TM gives WIr<sub>3</sub>O<sub>8</sub> in Immm (remark: doubtful: the cell and its end members may not have kept one structure) an energy of mixing from IrO2 and WO2 in the P42/mnm structure of -20.28 meV/atom.